Calculated properties

## amorphous InGaZnO4 (cooled at 270 K/ps), Zn atom (bonded to 5 O; to 4 O without the defect; 2.99 Å from the defect) at an O vacancy with one H 4.0 Å away (charge +1; as H on metal; the missing O was bonded to 1 In and 2 Zn; the metals nearest to the vacant site are Zn at 1.8 Å, In at 2.2 Å, Zn at 2.3 Å, In at 2.8 Å and Ga at 3.1 Å)
DFT-r2SCAN results
remark: such values missed their lab check; a learned potential made the glass; includes a lasting rearrangement of the glass
QCC C_Q for Zn-67: -27.9 MHz
electric-field-gradient (EFG) asymmetry η: 0.56

## single Cu adatom at a type-A step edge (square microfacet) of Pd(111)
transition-state theory on PBEsol results
remark: the same calculation in r2SCAN+rVV10 missed its lab check on barriers
k_edge per path for hopping along the step foot (T = 25 °C): 18000 s⁻¹
k_edge per path for hopping along the step foot (T = 100 °C): 890000 s⁻¹
k_edge per path for hopping along the step foot (T = 250 °C): 7.5e+07 s⁻¹
k_edge per path for hopping along the step foot (T = 400 °C): 8.7e+08 s⁻¹

## wurtzite GaN, Ca-on-Ga substitution, charge 0, spin 1/2, about Cs symmetry, nucleus: N with 3 Ga at 1.96 to 1.98 Å and 1 Ca at 2.26 Å, with the most spin
r2SCAN on HSE06 geometries results
CQ(¹⁴N): 2.57 MHz
local spin population from Voronoi analysis: 0.622 electrons

## splitting of AlH(CH3)2* into AlH(CH3)* and CH3* on the aluminum-terminated (001) face of theta-CuAl2 after preadsorption of 9.6 chlorine atoms per square nanometer, 1.46 nm² cell
harmonic transition-state theory on rev-vdW-DF2 results
remark: this method missed its lab check on clean surfaces' barriers; the layer has a lower arrangement that the search missed; the barrier may be too high, as the path starts above the reactants' lowest state; the surface itself rearranges; the layer rearranges into a higher form than its reference, and a lower one may exist; may include a further rebuilding of the surface; any barrier to entering the layer is left out
log10(reaction probability per collision from the gas) at 300 °C, site blocking by the layer ignored: -5.8

## Sc_Zr defect 1.1 Å beneath the Si-terminated (021) surface of ZrSi2, axes c < a < b
RPBE on rescaled rev-vdW-DF2 geometries results
remark: the same calculation in rev-vdW-DF2 missed its lab check on pure metals
substitutional energy of Sc at the Zr site (μ_Sc and μ_Zr from the pure solids): 0.21 eV
segregation energy relative to the equivalent site 4.6 Å below the surface (negative if this site is favored): -0.21 eV

## Cu on the Al sublattice at the Σ7 (321)[-111] symmetric tilt GB of CsCl-ordered RuAl, one solute atom per 1.00 nm²
DFT-PBEsol results
remark: not checked against measurements
energy change on moving the solute from a substitutional site in bulk RuAl to the most stable segregation site: -0.41 eV

## (111)-oriented CoSi2 with a bare surface ending in the atomic planes Si, Co, Si, surface Co atom (bonded to 7 Si, and to Hf of the adsorbate; 0.6 Å below the adsorbate-free surface's top heavy atom; one of 3 alike) beside reacted HfI4 (split into HfI3 (on Co and Si) and I (on Co and Si)), coverage 0.91 per nm²
r2SCAN+rVV10 results
remark: other products may be lower
shortest Co–Si bond: 2.25 angstrom
Co-Si bond length (max): 2.37 angstrom
cobalt–hafnium bond distance to the adsorbate: 2.91 angstrom

## interfacial La at coincident Cu(111)/Ru(0001), one solute atom per 0.72 nm², matched at 13:12 surface cells, rotated by 16.1°, Ru strained by -2.7% and -2.7%
DFT-r2SCAN results
remark: this method missed its lab check; an idealized interface, with no sites tried inside the Ru; the conductor would break within itself first
ΔW_sep per solute atom (Rice-Wang), solute on the Cu fracture surface, negative for embrittlement: -2.08 eV
change in ideal work of separation per area, solute remaining on the Cu surface: -0.46 J/m2

## amorphous 1:4:1 indium-gallium-zinc oxide, 48 Ga atoms, defect-free, quenched sample 7
DFT-r2SCAN results
remark: not checked against measurements; a learned potential made the glass
mean Ga 1s core-level binding-energy shift in the initial-state approximation for the 27 sites bonded to 4 O, with respect to the mean of all Ga sites: 0.05 eV
mean Ga 1s core-level binding-energy shift in the initial-state approximation for the 18 sites bonded to 5 O, with respect to the mean of all Ga sites: -0.05 eV
mean Ga 1s core-level binding-energy shift in the initial-state approximation for the 3 sites bonded to 6 O, with respect to the mean of all Ga sites: -0.16 eV

## bare amorphous Al2O3, etch step CH2F2(g) → CH2F (on 1 Al and 1 O) + F (on 1 Al) (CH2F2 breaking its C-F bond), 1.11 nm² cell
transition-state theory on rev-vdW-DF2//r2SCAN+rVV10 results
remark: not checked against measurements; one patch of a glass that a learned potential made
log10 reaction rate (s⁻¹ per free site, from gas, 1 Torr, 25 °C): -2.8
log10 reaction rate (s⁻¹ per free site, from gas, 1 Torr, 250 °C): -0.9
log10 reaction rate (s⁻¹ per free site, from gas, 1 Torr, 600 °C): 0.4
log10(k/s⁻¹) for barrier crossing from the adsorbed state at 25 °C: -2.1
log10(k/s⁻¹) for barrier crossing from the adsorbed state at 250 °C: 4.2
log10(k/s⁻¹) for barrier crossing from the adsorbed state at 600 °C: 7.6

## monoclinic HfO2 (P21/c), Os on Hf's site, charge 0, spin 1, about C1 symmetry, nucleus: O with 3 Hf at 2.07 to 2.13 Å, 2.71 Å from the atom with the most spin
DD-PBE0 on HSE06 geometries results
isotropic part of the ¹⁷O hyperfine tensor: -12.6 MHz
uniaxial hyperfine constant b of the oxygen-17 nucleus (A∥ = a + 2b): -3.67 MHz
¹⁷O quadrupolar coupling constant CQ: 1.48 MHz
local spin population from Voronoi analysis: 0.049 electrons

## hydrogen-covered (100) face of Si0.5Ge0.5 (2×1 phase, one H bound to each dimer atom), band of the rock of CH3 bonded to Si (the 3rd highest in wavenumber of 3 such; one mode per cell) at the reacting site after the step Si-H* + SiMe3(NMe2) → Si-SiMe3* + HNMe2, 1.2 nm² cell
r2SCAN+rVV10 results
remark: not checked against measurements; one random arrangement of the alloy; the product may have lower forms
IR intensity per cell with the field normal to the surface: 0.0 km/mol

## monoclinic ZrO2, O self-interstitial neighboring a Nb-on-Zr substitution, charge -2, spin 1/2, about C1 symmetry, nucleus: O with 3 Zr at 2.15 to 2.25 Å and 1 Nb at 2.33 Å, 2.33 Å from the atom with the most spin
DD-PBE0 on HSE06 geometries results
isotropic part of the ¹⁷O hyperfine tensor: -1.26 MHz
uniaxial hyperfine constant b of the oxygen-17 nucleus (A∥ = a + 2b): -2.06 MHz
¹⁷O quadrupolar coupling constant CQ: -0.80 MHz
local spin population from Voronoi analysis: 0.022 electrons

## bare AlAs(001)-c(4×4)β, reaction PH2C(CH3)3(g) → PHC(CH3)3* + H* (dissociative adsorption) at the two atoms of one dimer (bare As and bare As), the dimer is the middle one of its block, 1.28 nm² cell
HSE06-D3(BJ)//r2SCAN+rVV10 results
remark: its k-points omit Γ, so the gap may be too wide; other bonds change too
theoretical gap between the highest occupied and lowest unoccupied levels of the thin slab bearing the adsorbed products (surface states included): 1.13 eV

## 2H-MoSe2 (P63/mmc) substitutionally doped with bromine to 6.7×10²⁰ cm⁻³ (2.08% of the selenium sites), bulk layered crystal, periodic array of neutral dopants, at the undoped r2SCAN+rVV10 lattice, no spin-orbit coupling
r2SCAN on r2SCAN+rVV10 geometries results
remark: not checked against measurements
EF − EC (rigid-band approximation, undoped host at the same electron concentration): 0.132 eV
g(EF) of the undoped host in the rigid-band model at equal electron concentration: 8.1e+21 per eV per cm³

## ordered Hf0.5Zr0.5O2 (Pc), N-on-O substitution neighboring an Al-on-Zr substitution, polar orthorhombic phase, Hf and Zr in alternate (001) planes, charge +3, at a 3-fold site of O, C1 symmetry, atom: the defect's Al, with 4 O, 1 N, 1 Hf and 1 Zr as neighbours
DFT-r2SCAN results
highest local vibrational mode (LVM) frequency with only this atom allowed to move: 564 cm⁻¹
ν̃_E (intermediate-stiffness axis, all other atoms fixed): 470 cm⁻¹
single-atom vibrational frequency in the softest direction with all other atoms frozen: 368 cm⁻¹